DFT results

At the HSE06 level, neutral Vac_Yb in Yb4Bi3 intermetallic (space group I-43d) (Yb-rich environment, 28 atoms per supercell) (remark: doubtful: it includes the strain energy of another functional's geometry) shows a formation energy of 3.1 eV.

According to HSE06, Mg2Pd3Sn intermetallic (space group C2/m) has a volume of 16 Å³ per atom.

According to TM, Si substituting for Ga in Au2Ga2Sn (space group P63/mmc) (1 in 12) (remark: doubtful: it includes the strain energy of another functional's geometry) has a substitution energy of 0.6 eV.

According to r2SCAN+D3(BJ), a (11-20)-oriented surface of AgAuCuSn intermetallic (space group P3m1) (8.4 Å thick) (remark: doubtful: it includes the strain energy of another functional's geometry) has a surface energy of 1.1 J/m².

According to r2SCAN+rVV10, CoNiCu3 intermetallic (space group R3m) has a density of states within about 0.2 eV of the Fermi level of 0.552 states/eV per atom, a spin polarisation near the Fermi level of -40.84 % and a largest spin moment on one atom of 1.927 μB.

According to PBEsol, a (001)-oriented surface of zirconium nickel silicide (ZrNiSi2) (space group Cmcm) (13.4 Å thick) has a work function of 4.5 eV.

At the PBEsol+D3(BJ) level, AuInSn (space group F-43m) shows a calculated band gap of 0.0 eV.

At the r2SCAN level, Bi_Hg in cinnabar HgTe (substitution level 1/12) shows a lattice constant a of 4.548 Å, a lattice constant c of 10.73 Å, a mean distance from the doped site to its 2 nearest neighbours of 3.101 Å and a change in volume per atom of -0.509 %.

According to MS0, neutral Vac_Hg in SnHgCuAgTe4 (space group I-4) (32-atom simulation cell) has a calculated gap between filled and empty levels of 0.000 eV.

According to PBEsol, Zr_Ba in BaCuSn intermetallic (space group P4/nmm) (substitution level 1/8) has a substitution energy of 0.6 eV.

According to PBEsol, a (100) film of CaPdAgSi2 (about 10 Å thick, with Cd for the outermost Ag) has a mean distance to the nearest neighbour of 2.551 Å, a height between the outermost atoms of 9.208 Å and a distance from a replaced site to the nearest atom of the rest of the film of 2.580 Å.

According to PBEsol, Na_Sn in α-PbO2-type SnO2 (substitution level 1/8) has a net spin moment of the cell of 3 μB and a largest spin moment on one atom of 0.391 μB.